DFT results

PBEsol gives the (001) surface of Li4Lu5Zr10N20 (C2/m) a vacuum work function of 3.98 eV. r2SCAN gives a (100) slab of platinum indium germanide Pt₄InGe₃ (No. 36) a vacuum work function of 4.73 eV. rev-vdW-DF2 gives intermetallic InBi(102) surface (No. 129) a vacuum work function of 4.29 eV. r2SCAN gives the (10-10) surface of LuHgHf2N2 (P63/mmc) a vacuum work function of 3.65 eV. r2SCAN predicts that intermetallic ScZr₇Al₆(112̄4) surface (No. 187) has a vacuum work function of 3.85 eV. r2SCAN gives a (421̄) slab of zirconium aluminum germanide Zr₅Al₁₃Ge₂ (No. 12) a vacuum work function of 4.03 eV. r2SCAN predicts that a (112) slab of niobium aluminum carbide Nb₃Al₂C₂ (No. 139) has a vacuum work function of 3.74 eV. r2SCAN gives SnSc₄CsO₂Te₂(101̄2) surface (No. 164) a vacuum work function of 3.04 eV. r2SCAN gives the (001) surface of NaCuAl2Si (I4/mmm) a vacuum work function of 2.01 eV. r2SCAN gives a (001) slab of barium ruthenium silicide BaRuSi (No. 129) a vacuum work function of 2.26 eV. r2SCAN gives a (001) slab of iridium tin antimonide Ir₄SnSb₃ (No. 59) a vacuum work function of 4.85 eV. r2SCAN gives a (0001) slab of zirconium telluride ZrTe (No. 166) a vacuum work function of 4.94 eV.